First-principles data

When the Sn_Te^× defect (next to 2 Ba and 4 Sn) in BaSn2Te3 (space group Pmc21) (24-atom supercell, elemental reference states) is calculated with HSE (remark: doubtful: it includes the strain energy of another functional's geometry), the formation enthalpy is 2.43 eV.
We ran mTASK on a neutral Mo vacancy (site 3 of 5) in Mo12PtGe3 (space group Pmmm) (32-atom cell) and found that its electronic density of states near the Fermi level (within about 0.4 eV) is 0.593 states/eV per atom.
We ran GGA-PBEsol on the I_Br^× defect in a sheet of AcBrFI (supercell of 36 atoms) and found that its theoretical largest gap near EF is 3.555 eV and its theoretical HOMO-LUMO gap is 3.555 eV.
When Pd substituting for Ti in rock-salt TiN (space group Fm-3m) (3.7% Pd) is calculated with r²SCAN (remark: doubtful: the cells may differ in a second way, such as a distortion that only some of them made, so their differences needn't come from the stated change), the mean dopant–neighbour distance over the 6 closest atoms is 2.311 Å.
We ran HSE on the AlAu3Mn2 (110) surface (space group P4mm) (7.1 Å thin film) (remark: doubtful) and found that its spin polarisation near the Fermi level is 0.06 %.
When Al5Cu2Ir2Ni (space group Amm2) is calculated with TM, the electronic density of states near the Fermi level (within about 0.4 eV) is 0.290 states/eV per atom.
We ran GGA-PBEsol on LaMgY (space group I4mm) and found that its c13 is 34.95 GPa, its c33 is 41.40 GPa, its c44 is 38.33 GPa, its ν (Hill average) is 0.283, its polycrystalline longitudinal elastic wave velocity vl is 3.677 km/s and its transverse wave speed cT in a polycrystalline solid is 2.023 km/s.
We ran r²SCAN on the V_S^× defect (next to 4 Cd and 2 Sn) in Cd7S2Se6Sn (space group P1) (supercell of 32 atoms) and found that its average nearest-neighbor outward relaxation at the defect site is 0.061 Å and its maximum host-atom displacement Δr_max is 0.314 Å.
We ran GGA-PBEsol on Pd6Sn2Si (space group P-62m) and found that its lowest zone-center optical phonon frequency (negative if imaginary) is 86.35 cm^-1.
We ran DFT-LDA on a (001) film of CaPd2Sn (about 11 Å thick (on the ordered crystal's own axes)) and found that its electronic density of states near the Fermi level (within about 0.2 eV) is 0.395 states/eV per atom.
We ran HSE on the CoPt5 (101) surface (space group P4/mmm) (10.6 Å thin film) (remark: doubtful) and found that its work function Φ is 5.05 eV.
When a neutral Al-on-Ti antisite (next to 3 Al, 3 Ni, 5 Ru and 3 Ti) in Ti2Ru2NiAl (space group P3m1) (36-atom cell) is calculated with HSE, the electronic density of states near the Fermi level (within about 0.4 eV) is 0.543 states/eV per atom.